Simulation summary

Compound & Symmetry & System & experimental value & Theory & Remark & Result \\
\hline
InB$_{2}$Sb$_{3}$ & P3m1, no. 156 & under 1.5 GPa pressure & - & TPSS & doubtful & electronic density of states near the Fermi level (within about 0.2 eV) 0.342 states/eV per atom \\
Ti3AlB & Pm-3m & -2.4% uniaxial strain along [110] & - & DFT (PBE) & - & electronic density of states near the Fermi level (within about 0.2 eV) 0.608 states/eV per atom; E$_{strain}$ 6.509 meV per atom; axial stress under uniaxial loading (tensile positive) -5.586 GPa \\
In$_{4}$N$_{3}$As & Amm2, no. 38 & -1% biaxial strain parallel to (010) & - & DFT (PBEsol) & - & electronic density of states near the Fermi level (within about 0.2 eV) 0.125 states/eV per atom \\
ordered Hf$_{1.5}$Ti$_{1.5}$N$_{2}$ & R32, no. 155 & - & - & r2SCAN meta-GGA & - & electronic density of states near the Fermi level (within about 0.2 eV) 0.393 states/eV per atom \\
GaBNSb & Pmm2, no. 25 & - & - & revPBE & - & electronic density of states near the Fermi level (within about 0.2 eV) 0.194 states/eV per atom \\
Ca2RuTaO6 & P4/mmm & - & - & DFT (PBEsol) & - & electronic density of states near the Fermi level (within about 0.2 eV) 0.284 states/eV per atom; spin polarisation in the vicinity of the Fermi level -30.16 %; max. atomic spin moment m$_{s}$ 0.718 μ_B \\
L10 PtNi & P4/mmm & - & - & DFT (PBEsol) & - & electronic density of states near the Fermi level (within about 0.2 eV) 1.941 states/eV per atom \\
TiAgGa$_{2}$ & Fm$\bar{3}$m, no. 225 & constrained to the TiAgAl$_{2}$ lattice & - & SCAN & - & electronic density of states near the Fermi level (within about 0.2 eV) 0.859 states/eV per atom; average electron speed at the Fermi level 3.041 10⁵ m/s \\
D022 TaAl$_{3}$ & - & - & - & DFT (PBEsol) & - & electronic density of states near the Fermi level (within about 0.2 eV) 0.158 states/eV per atom; average electron speed at the Fermi level 3.497 10⁵ m/s; arithmetic mean of the Voigt and Reuss shear moduli 109.6 GPa; Young's modulus E in the Hill approximation 260.4 GPa; stiffness matrix element C11 260.1 GPa; stiffness matrix element C12 102.6 GPa \\
HfAuGa & P$\bar{6}$m2, no. 187 & +3% biaxial strain parallel to (0001) & - & vdW-DF-C09 & - & electronic density of states near the Fermi level (within about 0.2 eV) 0.465 states/eV per atom; E$_{strain}$ 29.50 meV per atom; mean in-plane normal stress in the tension-positive convention 8.168 GPa \\
CuBiH$_{4}$ & Cmmm, no. 65 & under 3 GPa pressure & - & r2SCAN+D3(BJ)-ATM & doubtful: it relaxed to a cell whose proportions differ from the given one's by over 8% & electronic density of states near the Fermi level (within about 0.2 eV) 0.187 states/eV per atom \\
bct Sn & I4/mmm, no. 139 & - & Sn (I41/amd): Young's modulus = 49.9 GPa (cast); Sn (tetragonal, I41/amd): shear modulus = 18.4 GPa & r2SCAN meta-GGA & - & electronic density of states near the Fermi level (within about 0.2 eV) 0.503 states/eV per atom; average electron speed at the Fermi level 16.16 10⁵ m/s; arithmetic mean of the Voigt and Reuss shear moduli 5.87 GPa; Young's modulus E in the Hill approximation 16.93 GPa; stiffness matrix element C11 59.32 GPa; stiffness matrix element C12 50.65 GPa \\
V$_{2}$Si$_{3}$C$_{3}$Sn$_{2}$ & P3m1, no. 156 & - & - & DFT-LDA & - & electronic density of states near the Fermi level (within about 0.2 eV) 0.792 states/eV per atom; spin polarisation in the vicinity of the Fermi level 16.61 %; max. atomic spin moment m$_{s}$ 1.437 μ_B \\
WTaSTe$_{3}$ & P3m1, no. 156 & - & - & LDA+SOC & - & electronic density of states near the Fermi level (within about 0.2 eV) 0.579 states/eV per atom \\
AuPdCo$_{2}$Ge$_{4}$ & Pm, no. 6 & - & - & DFT (PBEsol) & - & electronic density of states near the Fermi level (within about 0.2 eV) 0.443 states/eV per atom \\
NbReSi & P$\bar{6}$2m, no. 189 & - & - & MS2 & - & electronic density of states near the Fermi level (within about 0.2 eV) 0.687 states/eV per atom \\